Simulation summary

According to r²SCAN, interstitial V at the 90° Shockley partial in cubic Si (Fd-3m) (Burgers vector 1/6⟨112⟩, line along ⟨110⟩, glide plane (111), core structure: glide set, with the double-period reconstruction, one defect per 15.4 Å of line) (remark: this method missed its lab check) has a defect–dislocation binding energy at EF = EV + 0.07 eV, positive for attraction of 0.24 eV and a defect–dislocation binding energy at EF = EV + 0.59 eV, positive for attraction of 0.40 eV.